- rock-salt BaO (Fm-3m): DFT (PBEsol) calculated band gap 1.8 eV; vs experiment: band gap = 4.0 eV (rocksalt)
- Ga4AlP3As2 (R3m): DFT-LDA hole mass (harmonic mean over directions) 0.153 m_e
- Zr2Ti2CrN5 (I4mm), neutral Ti vacancy (site 1 of 2), 50-atom cell: DFT (PBEsol) (remark: not the ground state; doubtful) net spin moment of the cell 12.05 μB
- Cs3GaF6 (R-3), (11-20) slab, t_film = 6.7 Å: r2SCAN meta-GGA surface energy 0.2 J/m²
- Sn3Se2S4 (Cm): DFT-LDA (remark: doubtful: it includes the strain energy of another functional's geometry) energy of mixing from SnS2 and SnSe2 in the R-3m structure 6.850 meV/atom
- Ga2Si2O7 (P2_1/c), point defect Al_Ga, 1 out of 8: DFT (PBEsol) substitution energy -2.8 eV
- Ga8TaTe7 (P-3m1), far pair: DFT-LDA (remark: doubtful: it includes the strain energy of another functional's geometry) interaction energy of the pair (negative for attraction) -2.881 eV
- CsCl-type YbZn, point defect Li_Zn, 1 out of 16: PET-OMat-S (machine-learned potential) substitution energy 0.9 eV
- Cd5HgS2Te4 (P3m1): LAK calculated widest gap near the Fermi level 0.452 eV, calculated gap between filled and empty levels 0.452 eV
- SrTlO2Br (P21/m), (010) surface, 4.4 Å film: HSE06 hybrid DFT surface energy 0.3 J/m²
- CrTi2MoN4 (P3m1): HSE06 hybrid DFT density of states within about 0.4 eV of the Fermi level 0.426 states/eV per atom
- BaRuPtO6 (P312): optB88-vdW density of states within about 0.2 eV of the Fermi level 0.460 states/eV per atom, spin polarisation near the Fermi level 76.48 %, largest spin moment on one atom 1.180 μB
- CuZrBr6 (C2), neutral Zr vacancy, 32-atom cell: HSE06+D3(BJ) calculated widest gap near the Fermi level 1.362 eV, net spin moment of the cell 2 μB, largest spin moment on one atom 0.544 μB
- Sc3Pd2Al3Ga (P-6): HSE06 hybrid DFT formation energy -0.9 eV per atom
- Ge2As2Te5 (P-3m1), point defect Sc_Te (next to 3 As), 1 out of 20: HSE06 hybrid DFT calculated widest gap near the Fermi level 0.226 eV, calculated gap between filled and empty levels 0.000 eV
- CoNiAl6 (P-6m2), point defect Zn_Al (next to 3 Ni), 16.7% Zn-doped: r2SCAN meta-GGA density of states within about 0.4 eV of the Fermi level 0.191 states/eV per atom